First-principles data

zincblende CdO, (110) surface, 10.8 Å thick film by DFT (PBE) -> IP 5.65 eV